compound; system; theory; remark; result
O adsorbate on a stepped Rh(211) slab; oxygen in the energetically favored site, area density 1.4 nm⁻²; rev-vdW-DF2; -; "O height above the topmost atoms of the clean surface 1.33 Å; minimum O–Rh interatomic distance 1.88 Å; Bader effective charge of O -0.69 e"
the transition state for diffusion of O into the Si-terminated ZrSi2(021) surface; axes c < a < b, the most weakly bound atom of an adsorbed layer of 4.9 O atoms/nm² (3 per cell), with the others left on the surface, between its most stable site on the surface and that up to 2.58 Å deep; rev-vdW-DF2; -; "O height above the topmost atoms of the clean surface -2.33 Å; minimum O–Si interatomic distance 1.78 Å; minimum O–Zr interatomic distance 2.21 Å; shortest distance from this oxygen atom to another oxygen atom of the layer 3.44 Å; Bader effective charge of O -1.59 e"
atomic oxygen incorporated interstitially just below the (111)-oriented Pt surface; weakest-bound O at 10.6 atoms/nm² (5/cell), most stable subsurface site at depth ≤ 2.15 Å, others still adsorbed; rev-vdW-DF2; the layer reconstructs the surface, and other reconstructions may be lower; "O height above the topmost atoms of the clean surface -0.46 Å; minimum O–Pt interatomic distance 1.99 Å; shortest distance from this oxygen atom to another oxygen atom of the layer 2.57 Å; Bader effective charge of O -0.70 e"
transition state for diffusion of O into the Si-terminated tetragonal WSi2(112) surface; O adlayer at 4.8 atoms nm⁻², 4 per cell, its weakest-bound atom between the most stable site no deeper than 2.15 Å and the most stable site 2.15–4.3 Å deep, other adatoms left on the surface; rev-vdW-DF2; -; "O height above the topmost atoms of the clean surface -3.08 Å; minimum O–Si interatomic distance 1.82 Å; minimum O–W interatomic distance 1.98 Å; shortest distance from this oxygen atom to another oxygen atom of the layer 3.43 Å; Bader effective charge of O -1.51 e"
saddle-point configuration for an inward O hop at the (Co,Si)-terminated CoSi2(110) surface; O adlayer at 9.9 atoms nm⁻², 8 per cell, its weakest-bound atom between the most stable site no deeper than 2.15 Å and the most stable site 2.15–4.3 Å deep, other adatoms left on the surface; rev-vdW-DF2; -; "O height above the topmost atoms of the clean surface -1.64 Å; minimum O–Si interatomic distance 1.70 Å; minimum O–Co interatomic distance 1.93 Å; shortest distance from this oxygen atom to another oxygen atom of the layer 2.80 Å; Bader effective charge of O -1.42 e"
saddle point for O migration into the W(110) surface; weakest-bound atom of a 5.3 atoms/nm² O adlayer (3 per supercell), between its preferred adsorption site and its preferred subsurface site in the top 2.15 Å, others still adsorbed; rev-vdW-DF2; the saddle leads to a state with another adatom moved; "O height above the topmost atoms of the clean surface -0.71 Å; minimum O–W interatomic distance 1.98 Å; shortest distance from this oxygen atom to another oxygen atom of the layer 2.63 Å; Bader effective charge of O -1.22 e"